First-principles data

HSE gives a near-interface N dangling bond back-bonded to two Si and one Ga for Si₃N₄ on polar Al₀.₂₅Ga₀.₇₅N faces (1.1 Å into the amorphous Si3N4 from interface 1, the metal face, (0001), of Al0.25Ga0.75N against Si3N4) (remark: one site in one model; this method missed its lab check) a vertical charge transition level above the Al₀.₂₅Ga₀.₇₅N VBM (charge 0 → -1) of 2.73 eV, an energy gained by relaxing the defect in charge state -1 from the geometry of charge state 0 of 0.99 eV, a vertical charge transition level above the Al₀.₂₅Ga₀.₇₅N VBM (charge -1 → 0) of 0.88 eV, an energy gained by relaxing the defect in charge state 0 from the geometry of charge state -1 of 0.86 eV and a mass-weighted displacement ΔQ between charge states 0 and -1 of 1.8 amu^½ Å.